| formula | symmetry | method | volume [Å³/atom] |
|---|---|---|---|
| CuRuBr6 | C2/m | r2SCAN+D3(BJ) | 27.1 |